Computed values

* MgAl2 (space group Cmmm), (010) surface, 6.3 Å film: r2SCAN meta-GGA work function 3.98 eV
* B2 CdSc (space group Pm-3m, no. 221), (110)-oriented surface, 12.3 Å thick: DFT (PBE) work function 3.83 eV
* SnPbSe₂Te (space group R3m, no. 160), two-dimensional structure, thickness of 2 layers: r2SCAN+rVV10 (remark: doubtful) work function 4.88 eV
* PtGe₂ (space group Pnnm, no. 58), (010)-oriented surface, 15.5 Å thick: AM05 work function 4.55 eV